Simulation summary

## glassy HfAl₂O₅, reaction Al-O + NH3 → Al-NH2 + H-O of one molecule with one Al-O bond, at one 1.83 Å bond picked for a low transition state and for a low product, with the attacked Al bonded to 4 O, and the leaving O to 2 Al and 1 Hf at angles of 109° and 132° to the bond
rev-vdW-DF2 on r2SCAN+rVV10 geometries results
remark: the same calculation in r2SCAN+rVV10 missed its lab check on reaction energies; a learned potential made the glass; other bonds change too; the search is unsure in glasses with a metal
reaction energy (from the free gas and the empty glass, negative if favourable): 0.16 eV

## the gas-phase dissociative ionization e⁻ + GeCl2(OMe2) → GeCl2 + Me2O⁺ + 2 e⁻
B2GP-PLYP-D3(BJ)//ωB97X-D3(BJ) results
remark: not checked against measurements
thermochemical threshold energy at 0 K: 10.54 eV

## GaAs (F-43m), Se on As's site at the extrinsic stacking fault on (111), charge +1, relative to its site in the bulk on the polar fault's lower-energy side
r2SCAN (VASP) results
remark: not checked against measurements; uncertain by about 0.005 eV from the potential step across the fault
site energy (1.2 Å from the fault's middle towards the cation face, in cubic stacking): -0.004 eV
site energy (2.0 Å from the fault's middle towards the anion face, in hexagonal stacking): -0.024 eV
site energy (4.5 Å from the fault's middle towards the cation face, in hexagonal stacking): -0.024 eV
site energy (5.3 Å from the fault's middle towards the anion face, in cubic stacking): -0.004 eV
site energy (8.6 Å from the fault's middle towards the anion face, in cubic stacking): 0.003 eV

## the gas-phase dissociation GaCl3(C2H4)⁺ (in loosely held pieces) → GaCl3 + C2H4⁺
ωB97M-V//ωB97X-D3(BJ) results
remark: not checked against measurements; DFT may falsely share the charge between the ion's pieces
dissociation energy at 0 K: 0.77 eV

## alpha-quartz silica (P3₂21), carbon on the silicon site complexed with the lithium interstitial (C_Si–Liᵢ), charge 0, C1 symmetry, local vibrational mode: the 2nd highest of 3, mainly a stretch of O-C, in a phonon gap
HSE06 at r2SCAN's lattice results
remark: its lab check passed, but had no case like this
harmonic wavenumber: 1045 cm-1

## hexagonal SnZnCa (P6₃mc), r2SCAN-relaxed structure
r2SCAN meta-GGA results
ballistic conductance per area (across the (0001) plane): 0.0541 ×10¹⁵ S/m²
ballistic conductance per area (across the (10-10) plane): 0.0800 ×10¹⁵ S/m²
ballistic conductance per area (across the (11-20) plane): 0.0810 ×10¹⁵ S/m²
ballistic conductance per area (across the (10-11) plane): 0.0753 ×10¹⁵ S/m²

## the gas-phase dissociation Al(hfac) → Al + hfac, hfac: hexafluoroacetylacetonato
ωB97M-V//ωB97X-D3(BJ) results
remark: not checked against measurements
bond dissociation energy at 0 K: 5.34 eV

## wurtzite GaN (P63mc), P on N's site next to a vacancy of N, charge +3, atom: N with 4 Ga at 1.88 to 2.03 Å, 3.2 Å from the defect
r2SCAN ΔSCF results
remark: such values missed their lab check
core-level N 1s binding-energy shift (relative to the perfect crystal): 1.29 eV
initial-state part of the N 1s shift (relative to the perfect crystal): 1.43 eV
final-state (screening) part of the N 1s shift (relative to the perfect crystal): -0.14 eV